DFT results

The (001) surface of β-SbO2 (C2/c) (9.1 Å film) was studied in PBE+D3(BJ), where its E_vac − EF equals 5.08 eV.
Germanium on a lattice site (GeSb) in Sb (antimony) (C2/m) (under +0.75% of biaxial strain in the (11-20) plane, 3.12% Ge) was studied in DFT (PBEsol) (remark: doubtful), where its N(E) within ~0.4 eV of EF equals 0.261 states/eV per atom.
Within r2SCAN meta-GGA, cooperite (platinum monosulfide) is found to have an a-axis length of 3.496 Å, a c-axis lattice parameter of 6.111 Å, a crystal density of 10.10 g/cc, a mean NN distance of 2.322 Å and a Pt–neighbour distance averaged over the 4 closest atoms of 2.322 Å. Experiment gives it a = 3.47, c = 6.1 Å (cooperite) and a density of 10.25 g/cm³.
A sheet of Hf2Zr2Se5S3 was studied in DFT (PBEsol), where its valence band maximum below the vacuum level equals 5.70 eV.